Calculated properties

Calculations on Ta<sub>3</sub>CP (Cmcm) with SevenNet-l3i5 (machine-learned potential) yield a formation energy from the elements of -0.77 eV atom⁻¹.
Calculations on Cr<sub>2</sub>Rh<sub>3</sub> (I4/mmm) with SevenNet-l3i5 (machine-learned potential) yield a formation energy from the elements of -0.15 eV atom⁻¹.
With DFT (PBEsol), we obtain for Co<sub>2</sub>Ag<sub>2</sub>Ni (I4mm) a formation energy from the elements of 0.19 eV atom⁻¹.
Calculations on Cu<sub>3</sub>Ti (Pmmn) with BEEF-vdW yield a formation energy from the elements of -0.07 eV atom⁻¹.
Calculations on ordered Mo<sub>0.75</sub>W<sub>0.25</sub>S<sub>2</sub> (Imm2) with r²SCAN+D3(BJ) yield a formation energy from the elements of -1.05 eV atom⁻¹.
With DFT (r2SCAN), we obtain for TiFe<sub>2</sub>In (P4/mmm) (remark: doubtful: it relaxed to a cell whose proportions differ from the given one's by over 8%) a formation energy from the elements of 0.01 eV atom⁻¹.
Calculations on CsRbOsO4 (I-4) (I-4 order with 78% unlike pairs) with DFT-LDA (remark: doubtful: it includes the strain energy of another functional's geometry) yield a formation energy from the elements of -1.64 eV atom⁻¹.
With mBEEF, we obtain for C<sub>10</sub>H<sub>6</sub>Tl<sub>2</sub>F<sub>4</sub>N<sub>4</sub> (C2/m) (remark: doubtful: it includes the strain energy of another functional's geometry) a formation energy from the elements of -0.12 eV atom⁻¹.
With SevenNet-0 (machine-learned potential), we obtain for SrCa<sub>3</sub>MgIn<sub>3</sub> (R-3m) (R-3m order with 25% unlike pairs) a formation energy from the elements of -0.38 eV atom⁻¹.
With hybrid DFT (HSE06), we obtain for Ba<sub>3</sub>Mg<sub>2</sub>Cu<sub>2</sub>Bi<sub>4</sub> (P-3m1) a formation energy from the elements of -0.75 eV atom⁻¹.
Calculations on RbIBr<sub>2</sub> (R-3m) with RPA@r²SCAN yield a formation energy from the elements of -1.16 eV atom⁻¹.
With BLYP, we obtain for ScZnIn2 (P4/mmm) (remark: doubtful: it includes the strain energy of another functional's geometry) a formation energy from the elements of -0.21 eV atom⁻¹.
With DFT (PBEsol), we obtain for Ti2MnRh2NiGa2 (P-4m2) a formation energy from the elements of -0.68 eV atom⁻¹.
With AM05, we obtain for La5Ag4Cd (P4/mmm) (remark: doubtful: it includes the strain energy of another functional's geometry) a formation energy from the elements of -0.16 eV atom⁻¹.
Calculations on CuGa<sub>2</sub>Te<sub>4</sub> (P-42m) with hybrid DFT (HSE06) yield a formation energy from the elements of -0.32 eV atom⁻¹.
Calculations on Sc<sub>4</sub>C (Cmce) with DFT (r2SCAN) yield a formation energy from the elements of -0.27 eV atom⁻¹.